Simulation summary

Crystal; Space group; System; Theory; E_exf (HSE06, no dispersion) [meV/Å^2]
rhombohedral SSb2Se2; R-3m; scheme: MBD-FI, parts: layers; HSE06 without dispersion (on r2SCAN+rVV10's structures); -1.0